DFT results

Calculations on a Cl-on-O substitution (ClO) in rutile stannic oxide in #136 with hybrid DFT (HSE06) yield a (+1/0) CTL below the CBM of 0.03 eV. As measured, SnO2 (rutile, P42/mnm) has a defect level below the conduction band of 0.12 eV (for Cl, donor).
Calculations on N on C's site in 3C-SiC in F-43m with r²SCAN with HSE06 band edges (remark: further charges may be stable) yield a (+1/0) CTL below the CBM of 0.04 eV. When SiC (3C, F-43m) is measured, the defect level below the conduction band is 55 meV (for N, 298 K, donor).
Calculations on a Hf-on-Ga substitution (HfGa) in alpha-gallium(III) nitride with hybrid DFT (HSE06) (remark: further charges may be stable) yield a (+1/0) CTL below the CBM of 0.03 eV.